When the gas-phase reaction HfCp(NMe2)3 + HF → HfF(NMe2)3 + CpH is calculated with PBE0-D3(BJ), the absolute value of the TS imaginary frequency is 709 cm^-1, the dTS(F-H), breaking bond is 1.155 Å, the dTS(Hf-C), breaking bond is 3.602 Å, the transition-state C-H bond length (bond being formed) is 1.410 Å and the transition-state Hf-F bond length (bond being formed) is 2.170 Å.

We ran RPBE on r2SCAN+rVV10 geometries on a shorted FeCAP made of (001)-oriented Pca21 Hf0.5Zr0.5O2 and (111)-oriented, titanium-terminated TiN electrodes (8 cation planes thick, ordered alloy, rock-salt TiN strained to fit the film, abrupt single-domain model, polarization counted from cubic fluorite, with 1/2 O removed for each outermost cation at its top interface, polarized away from the top interface) (remark: not checked against measurements; the film became distorted at an interface) and found that its out-of-plane electric field Ez inside the film (negative if antiparallel to P) is -2.7 MV/cm.

When a neutral Mo atom interacting with a neutral Hg atom in vacuum (lowest-lying state found, unrestricted orbitals) is calculated with scalar-relativistic LDA (remark: unlike r2SCAN's), the net number of unpaired electrons at 0.9 Å is 2, the net number of unpaired electrons at 1.3 Å is 2 and the net number of unpaired electrons at 1.8 Å is 4.

When the etch step *TiF + HF(g) → *TiF-F + H (on 1 O) (HF splitting its H-F bond; once the site has reacted with 1 HF) on bare tetragonal SrTiO3(001), TiO2-ended (1.21 nm² cell) is calculated with r2SCAN+rVV10, the qTS(Ti) of the reacting atom (Bader) is 2.34 e, the qTS(O) of the reacting atom (Bader) is -1.36 e, the qTS(F) of the reacting atom (Bader) is -0.77 e and the qTS(H) of the reacting atom (Bader) is 0.65 e.